compound; symmetry; system; functional; result
Ta; Im-3m, No. 229; random distribution of interstitial hydrogen, c = 12.0/100 per lattice site; PBEsol; "rms displacement u_rms of atoms from their lattice sites 0.05 Å; largest principal strain against the perfect crystal at equal volume (in any cell, uncertain by up to 2 points) 0.2 %; average number of Ta neighbors per interstitial atom 4"
HfAu3; Pmmn, No. 59; setting with a shortest and b longest; r2SCAN; "a-axis lattice constant 4.823 Å; b lattice parameter 6.061 Å; unit-cell parameter c 4.916 Å"